First-principles data

According to rev-vdW-DF2, the reaction HfCpCl2* → HfCl2* + (Cp)* on Hf/N-terminated HfN(100) (remark: this method puts whole depositions too far uphill) has a ΔE of reaction with adsorbates at infinite separation of 0.35 eV.